Simulation summary

compound; symmetry; system; method; result
zinc rhodium selenide ZnRh2Se4; Fd-3m; conduction-band electrons; HSE06 + SOC; "Seebeck coefficient at 300 K (doping 1e+18 per cm³) -502 μV/K; Seebeck coefficient at 300 K (doping 1e+19 per cm³) -306 μV/K; Seebeck coefficient at 300 K (doping 1e+20 per cm³) -135 μV/K; Seebeck coefficient at 300 K (doping 1e+21 per cm³) -54 μV/K"
CoGa2S4; I-42m; at 300 K; r2SCAN; "frequency below which heat is carried in 100 nm grains (50%) 74 cm-1; frequency below which heat is carried in 100 nm grains (90%) 128 cm-1"